Compound; Space group; Theory; Remark; Mixing energy relative to AsSe2 and SbSe2 in the C2/m structure [meV/atom]
Sb3AsSe8; No. 8; r2SCAN; doubtful: it includes the strain energy of another functional's geometry; 6.239